| compound | system | functional | remark | result |
|---|---|---|---|---|
| In-Ga-O in the amorphous phase (In:Ga at. ratio 1:1) | Ga atom (bonded to 5 O; 3.59 Å from the defect) at an O vacancy (charge 0; the missing O was bonded to 2 In and 2 Ga; nearest metals Ga at 1.3 Å, In at 1.9 Å, In at 2.2 Å, Ga at 2.6 Å and Ga at 3.6 Å) | r²SCAN | such values missed their lab check; a learned potential made the glass | quadrupole coupling C_Q of ⁷¹Ga -20.4 MHz; field-gradient asymmetry η 0.81 |
| In-Ga-O in the amorphous phase (In:Ga at. ratio 1:5) | Ga atom (bonded to 5 O at 1.87 to 2.11 Å), quenched sample no. 5, free of defects | r2SCAN with semicore states | such values missed their lab check; a learned potential made the glass; the sign means little, as η is near 1 | quadrupole coupling C_Q of ⁷¹Ga 15.6 MHz |
| amorphous multicomponent oxide with In, Ga and Zn cations in a mole ratio of 1:4:1 | Ga atom (bonded to 5 O; 3.65 Å from the defect) at an O vacancy with one H 2.0 Å away (charge -1; as H on metal; the missing O was bonded to 1 In and 2 Ga; the metals nearest to the vacant site are Ga at 1.5 Å, In at 1.6 Å, Ga at 2.3 Å, Ga at 3.3 Å and Zn at 3.6 Å) | r²SCAN | such values missed their lab check; a learned potential made the glass; metals trap two of the electrons, and in HSE06 such forms are almost never as stable as charge +1 | quadrupole coupling C_Q of ⁷¹Ga 23.7 MHz; field-gradient asymmetry η 0.27 |
| Ga-Zn-O in the amorphous phase (Ga:Zn at. ratio 1:1) | Ga atom (bonded to 4 O; 2.82 Å from the defect) at an O vacancy holding one H (charge +1; as H on metal; the missing O was bonded to 2 Ga and 1 Zn; nearest metals Ga at 1.8 Å, Zn at 2.0 Å, Ga at 2.8 Å, Ga at 3.5 Å and Ga at 3.6 Å) | HSE06 on r2SCAN geometries | such values missed their lab check; a learned potential made the glass | quadrupole coupling C_Q of ⁷¹Ga 26.1 MHz |
| In-Ga-O in the amorphous phase (In:Ga at. ratio 2:1) | Ga atom (bonded to 4 O; 3.59 Å from the defect) at interstitial H (charge -1; as a hydroxyl; nearest metals Ga at 2.5 Å, In at 2.5 Å, In at 2.9 Å, In at 2.9 Å and Ga at 2.9 Å) | LAK on r2SCAN geometries | such values missed their lab check; a learned potential made the glass; metals trap two of the electrons, and in HSE06 such forms are almost never as stable as charge +1; includes a lasting rearrangement of the glass; the sign means little, as η is near 1 | quadrupole coupling C_Q of ⁷¹Ga 17.5 MHz |
| Ga-Zn-O in the amorphous phase (Ga:Zn at. ratio 5:1) | Ga atom (bonded to 5 O; 3.59 Å from the defect) at an O vacancy holding two H (charge 0; as two H on metals; the missing O was bonded to 3 Ga; nearest metals Ga at 1.9 Å, Ga at 2.1 Å, Ga at 2.6 Å, Ga at 3.0 Å and Ga at 3.4 Å) | HSE06 on r2SCAN geometries | such values missed their lab check; a learned potential made the glass | quadrupole coupling C_Q of ⁷¹Ga 20.0 MHz |
| Ga-Zn-O in the amorphous phase (Ga:Zn at. ratio 1:2) | Ga atom (bonded to 5 O at 1.81 to 2.21 Å), quenched sample no. 7, free of defects | r2SCAN with semicore states | such values missed their lab check; a learned potential made the glass | quadrupole coupling C_Q of ⁷¹Ga 25.1 MHz |
| amorphous Ga-Zn oxide (Ga:Zn = 2:1) | Ga atom (bonded to 4 O; 3.74 Å from the defect) at an O vacancy holding one H (charge +1; as H on metal; the missing O was bonded to 2 Ga and 1 Zn; nearest metals Ga at 2.1 Å, Zn at 2.4 Å, Ga at 2.5 Å, Ga at 2.6 Å and Zn at 3.2 Å) | r²SCAN | such values missed their lab check; a learned potential made the glass; the sign means little, as η is near 1 | quadrupole coupling C_Q of ⁷¹Ga 19.4 MHz; field-gradient asymmetry η 0.94 |
| amorphous In-Ga oxide (In:Ga = 1:2) | Ga atom (bonded to 4 O; 2.50 Å from the defect) at interstitial H (charge -1; as a hydroxyl; nearest metals Ga at 2.5 Å, Ga at 2.6 Å, In at 2.7 Å, In at 3.2 Å and Ga at 3.2 Å) | r²SCAN | such values missed their lab check; a learned potential made the glass; metals trap two of the electrons, and in HSE06 such forms are almost never as stable as charge +1 | quadrupole coupling C_Q of ⁷¹Ga -18.4 MHz; field-gradient asymmetry η 0.57 |
| Ga2O3 in the amorphous state | Ga atom (bonded to 4 O; 3.32 Å from the defect) at an O vacancy holding one H (charge -1; as H on metal; the missing O was bonded to 3 Ga; nearest metals Ga at 1.9 Å, Ga at 1.9 Å, Ga at 2.0 Å, Ga at 2.6 Å and Ga at 3.2 Å) | LAK on r2SCAN geometries | such values missed their lab check; a learned potential made the glass; metals trap two of the electrons | quadrupole coupling C_Q of ⁷¹Ga -26.4 MHz |
| amorphous multicomponent oxide with In, Ga and Zn cations in a mole ratio of 2:3:1 | Ga atom (bonded to 4 O; 3.90 Å from the defect) at interstitial H (charge +1; as a hydroxyl; nearest metals Ga at 2.4 Å, Ga at 2.5 Å, In at 2.7 Å, Ga at 2.9 Å and Ga at 3.0 Å) | LAK on r2SCAN geometries | such values missed their lab check; a learned potential made the glass | quadrupole coupling C_Q of ⁷¹Ga 17.1 MHz |
| amorphous multicomponent oxide with In, Ga and Zn cations in a mole ratio of 1:3:6 | Ga atom (bonded to 4 O; 2.73 Å from the defect) at interstitial H (charge +1; as a hydroxyl; nearest metals Zn at 2.5 Å, Ga at 2.7 Å, In at 2.8 Å, Zn at 3.0 Å and Zn at 3.1 Å) | LAK on r2SCAN geometries | such values missed their lab check; a learned potential made the glass | quadrupole coupling C_Q of ⁷¹Ga 12.5 MHz |